Calculated properties

RuO<sub>4</sub> on freestanding 1L-WS<sub>2</sub>, intact molecule, surface coverage 0.72 nm^-2
functional: rev-vdW-DF2//r²SCAN+rVV10
remark: not checked against measurements
adsorption energy (negative if bound): -0.34 eV

SiH<sub>3</sub>N(CH<sub>3</sub>)<sub>2</sub> on Si-terminated tetragonal MoSi<sub>2</sub>(112) with 8.1 preadsorbed Cl atoms per nm², periodic surface cell of 1.24 square nanometres
functional: RPBE//rev-vdW-DF2
remark: the same calculation in rev-vdW-DF2 missed its lab check on clean surfaces; the surface itself rearranges; the layer has a lower arrangement that the search missed; may include a further rebuilding of the surface
adsorption energy (negative if bound): 0.39 eV

O<sub>2</sub> on clean amorphous HfO<sub>2</sub>, intact molecule, surface coverage 0.84 nm^-2
functional: RPBE-D3//r²SCAN+rVV10
remark: not checked against measurements; one small patch, and a learned potential made the glass
adsorption energy (negative if bound): -0.13 eV

WCl<sub>5</sub> adsorbed on bare rutile-phase SnO<sub>2</sub>(110), intact molecule, surface coverage 0.78 nm^-2
functional: rev-vdW-DF2//r²SCAN+rVV10
remark: not checked against measurements; the gap nearly closes, so it's sensitive to the cell and method; depends on the slab's thickness; at best metastable, as a reacted form is lower in r2SCAN+rVV10
adsorption energy (negative if bound): -2.31 eV

Ti(NMe2)4 adsorbed on Si(110), with one H on each top Si atom, coverage 0.80 per nm², intact
functional: RPBE-D3//r²SCAN+rVV10
remark: not checked against measurements
adsorption energy (negative if bound): -0.54 eV

Hf(NMe2)4 adsorbed on fluorinated MgO(111), with 13.1 bridging F per nm², intact molecule, surface coverage 1.09 nm^-2
functional: HSE06-D3//r²SCAN+rVV10
remark: not checked against measurements; a dense layer's value rather than a lone molecule's
adsorption energy (negative if bound): -0.95 eV

aniline adsorbed on Ge(110), with one H on each top Ge atom, intact molecule, surface coverage 0.74 nm^-2
functional: rev-vdW-DF2//r²SCAN+rVV10
remark: not checked against measurements
adsorption energy (negative if bound): -0.45 eV

SiH3(NMe2) adsorbed on fluorinated wurtzite ZnO(0001), with 5.6 bridging F per nm², coverage 0.92 per nm², intact
functional: rev-vdW-DF2//r²SCAN+rVV10
remark: not checked against measurements; the slab has an unscreened polarization field; a bond of the surface opens
adsorption energy (negative if bound): -1.37 eV

Rh(hfac)(CO)2 adsorbed on Rh(211) precovered with 11.2 B per nm², 1.78 nm² cell, hfac: hexafluoroacetylacetonate
functional: rev-vdW-DF2
remark: this method missed its lab check on clean surfaces
adsorption energy (negative if bound): -3.27 eV

octafluorocyclobutane adsorbed on bare hexagonal La2O3(0001), intact molecule, surface coverage 0.83 nm^-2
functional: RPBE-D3//r²SCAN+rVV10
remark: not checked against measurements
adsorption energy (negative if bound): -0.26 eV

NiCp(NO) adsorbed on Al-terminated NiAl(100)
functional: r²SCAN+rVV10//rev-vdW-DF2
remark: the same calculation in rev-vdW-DF2 missed its lab check; an adsorbate's ring lies on the surface, and has nearly left its metal
adsorption energy (negative if bound): -4.20 eV
formation energy (against Ni(s), CH4(g), NH3(g), H2O(g) and H2(g)): 6.19 eV

SiHMe3 adsorbed on hydroxylated bixbyite In2O3(111), with 3.4 bridging OH per nm², coverage 0.56 per nm², intact
functional: RPBE-D3//r²SCAN+rVV10
remark: not checked against measurements; at best metastable, as a reacted form is lower in r2SCAN+rVV10
adsorption energy (negative if bound): -0.65 eV

H<sub>2</sub> on TaSi<sub>2</sub>(10-12) with Si termination and an H precoverage of 15.7 per nm², periodic surface cell of 1.53 square nanometres
functional: rev-vdW-DF2
remark: this method missed its lab check on clean surfaces; the surface itself rearranges; the layer rearranges into a lower form than its reference; the search may have missed a lower arrangement of the layer
adsorption energy (negative if bound): -0.06 eV
change in adsorption energy from the clean surface (positive if weaker): -0.01 eV

pyridine adsorbed on α-cristobalite SiO2(101) with 4.9 NH2 per nm², intact molecule, surface coverage 0.61 nm^-2
functional: r²SCAN+rVV10
remark: not checked against measurements; the surface is metastable, as it has a lower form
adsorption energy (negative if bound): -0.54 eV

adsorbed HCl on RhAl(110) (mixed Al/Rh termination, O precoverage 8.9 nm⁻²), periodic surface cell of 1.01 square nanometres
functional: optB88-vdW//rev-vdW-DF2
remark: the same calculation in rev-vdW-DF2 missed its lab check on clean surfaces; the surface itself rearranges; an adsorbed state may be short-lived; only a state on top of the layer, and a chemisorbed one may have been missed; may include a further rebuilding of the surface
adsorption energy (negative if bound): -0.43 eV

H2 adsorbed on Al-terminated γ-TiAl(110) precovered with 17.5 Al per nm², periodic surface cell of 1.37 square nanometres
functional: optB88-vdW//rev-vdW-DF2
remark: the same calculation in rev-vdW-DF2 missed its lab check on clean surfaces; an adsorbed state may be short-lived
adsorption energy (negative if bound): -0.05 eV
change in adsorption energy from the clean surface (positive if weaker): 0.01 eV

HCHO on η2-CuAl(001), Al/Cu termination, axes chosen so that b < c < a
functional: optB88-vdW//rev-vdW-DF2
remark: the same calculation in rev-vdW-DF2 missed its lab check
adsorption energy (negative if bound): -2.32 eV
formation energy (against CH4(g), H2O(g) and H2(g)): -0.05 eV

H2 adsorbed on Ir(211) precovered with 2.2 (Cp) per nm², 1.82 nm² cell
functional: optB88-vdW//rev-vdW-DF2
remark: the same calculation in rev-vdW-DF2 missed its lab check on clean surfaces; it may split as it lands
adsorption energy (negative if bound): -0.15 eV

RuCp2 adsorbed on fluorinated monoclinic ZrO2(001), with 7.5 bridging F per nm², intact molecule, surface coverage 0.93 nm^-2
functional: ωB97M-V//r²SCAN+rVV10
remark: not checked against measurements
adsorption energy (negative if bound): -0.80 eV

MoCl<sub>4</sub> adsorbed on H-precovered Mo(321) with 10.8 H atoms per nm², periodic surface cell of 1.11 square nanometres
functional: RPBE//rev-vdW-DF2
remark: the same calculation in rev-vdW-DF2 missed its lab check on clean surfaces; an adsorbed state may be short-lived; it may split as it lands
adsorption energy (negative if bound): -2.38 eV
change in adsorption energy from the clean surface (positive if weaker): 1.48 eV

Rh(CH<sub>2</sub>CHCH<sub>2</sub>)(CO)<sub>2</sub> on Si-terminated MnP-type RhSi(011) (cell axes b < a < c) pre-covered with 20.2 Rh/nm², periodic surface cell of 1.58 square nanometres
functional: RPBE//rev-vdW-DF2
remark: the same calculation in rev-vdW-DF2 missed its lab check on clean surfaces; an adsorbed state may be short-lived; it may split as it lands
adsorption energy (negative if bound): -2.48 eV
change in adsorption energy from the clean surface (positive if weaker): -1.45 eV

TiCpCl3 adsorbed on Si-terminated C54-TiSi2(111) precovered with 3.7 N(CH3)2 per nm², periodic surface cell of 1.36 square nanometres
functional: optB88-vdW//rev-vdW-DF2
remark: the same calculation in rev-vdW-DF2 missed its lab check on clean surfaces
adsorption energy (negative if bound): -0.85 eV
change in adsorption energy from the clean surface (positive if weaker): -0.14 eV

MeOH adsorbed on bare β-Si3N4(10-10), coverage 0.76 per nm², intact
functional: r²SCAN+rVV10
remark: not checked against measurements
adsorption energy (negative if bound): -1.91 eV

SiH4 adsorbed on Si-terminated NbSi2(10-12) precovered with 6.5 Br per nm², 1.53 nm² cell
functional: RPBE//rev-vdW-DF2
remark: the same calculation in rev-vdW-DF2 missed its lab check on clean surfaces; the surface itself rearranges
adsorption energy (negative if bound): 0.13 eV

PH<sub>3</sub> adsorbed on bare rutile-phase GeO<sub>2</sub>(110), intact molecule, surface coverage 0.93 nm^-2
functional: rev-vdW-DF2//r²SCAN+rVV10
remark: not checked against measurements; depends on the slab's thickness
adsorption energy (negative if bound): -1.03 eV

AlCl2I adsorbed on Al/Cu-terminated θ-CuAl2 (101) slab
functional: r²SCAN+rVV10//rev-vdW-DF2
remark: the same calculation in rev-vdW-DF2 missed its lab check
adsorption energy (negative if bound): -1.91 eV
formation energy (against Al(s), HCl(g), HI(g) and H2(g)): -4.93 eV

aniline adsorbed on bare 4H-SiC(11-20), intact molecule, surface coverage 0.93 nm^-2
functional: r²SCAN+rVV10
remark: this method missed its lab check
adsorption energy (negative if bound): -4.49 eV

adsorbed C<sub>2</sub>H<sub>6</sub> on clean GaAs(110), intact molecule, surface coverage 0.74 nm^-2
functional: r²SCAN+rVV10
remark: this method missed its lab check
adsorption energy (negative if bound): -0.28 eV

adsorbed CH<sub>3</sub>NH<sub>2</sub> on Si-terminated Mo<sub>5</sub>Si<sub>3</sub>(110)
functional: r²SCAN+rVV10//rev-vdW-DF2
remark: the same calculation in rev-vdW-DF2 missed its lab check
adsorption energy (negative if bound): -1.17 eV
formation energy (against CH4(g), NH3(g) and H2(g)): -0.03 eV

EtSH adsorbed on AlN(10-10), with one OH on each top Al and one H on each top N, intact molecule, surface coverage 1.08 nm^-2
functional: RPBE-D3//r²SCAN+rVV10
remark: not checked against measurements; the surface is metastable, as it has a lower form
adsorption energy (negative if bound): -0.43 eV

Al(EtCp) adsorbed on Al-terminated Ni2Al3(10-11)
functional: rev-vdW-DF2
remark: this method missed its lab check
adsorption energy (negative if bound): -1.88 eV
formation energy (against Al(s), CH4(g) and H2(g)): 5.97 eV

Al(CH<sub>3</sub>CH(CH<sub>2</sub>)CH<sub>3</sub>)3 on the Al/Ru-terminated RuAl(110) surface
functional: rev-vdW-DF2
remark: this method missed its lab check
adsorption energy (negative if bound): -2.67 eV
formation energy (against Al(s), CH4(g) and H2(g)): 5.14 eV